Computed values

According to r2SCAN with HSE06's shift, amorphous Ge21Se79 (remark: a learned potential made the glass) has a RI at 1550 nm of 2.457.
According to r2SCAN with HSE06's shift, Ge0.1Sb0.25Se0.55S0.1 glass (remark: a learned potential made the glass) has a RI at 1550 nm of 2.910.